Computed values

hexagonal Sm-Au-Cd compound SmAuCd (space group No. 189)
functional: r²SCAN
compression modulus: 84 GPa

monoclinic molybdenum carbide Mo5C2(11-1) slab (space group No. 15)
functional: r²SCAN
E_vac − EF: 4.2 eV

Sc2BiSe (space group R-3m), (11-20) surface
functional: r²SCAN
remark: on (11−20), next to Sc
Ea(NH3* dissociation, r2SCAN): 0.80 eV
ETS for NH3 dissociation in r2SCAN: -0.453 eV
r2SCAN energy of NH3 fragments coadsorbed on neighboring sites: -2.17 eV

rhombohedral cuprous ferrite
functional: r²SCAN
crystallographic density Dx: 5.55 g cm⁻³
decomposition energy (negative if stable): 32 meV atom⁻¹
crystal binding energy relative to isolated atoms: 4.78 eV atom⁻¹
lab value: density 5.503 g/cm³ (delafossite, calculated from lattice constants, X-ray cell)

TiNF (space group Pmmn), V on Ti's site
functional: the study of a defect (r2SCAN+rVV10, against HSE06's band edges)
formation energy of the defect with the Fermi level at mid-gap, under growth conditions that favour it: 0.80 eV

cubic cobalt zinc silicide Co7ZnSi16 (space group No. 225)
functional: r²SCAN
crystallographic density Dx: 5.01 g cm⁻³
decomposition energy (negative if stable): 37 meV atom⁻¹
crystal binding energy relative to isolated atoms: 4.87 eV atom⁻¹
D(EF): 0.21 per eV per atom

monoclinic Zn3TeSe2 (space group No. 9), fluorine at an interstitial site (F_i)
functional: r2SCAN+rVV10, against HSE06's band edges
defect donor level below the conduction band edge: 1.83 eV
acceptor CTL w.r.t. VBM: 0.45 eV
ionization energy of the deepest defect level, measured from the nearer band edge: 0.45 eV

orthorhombic TiNiSi(201) slab (space group No. 62), no spin
functional: r²SCAN
E_surf: 2.6 J/m2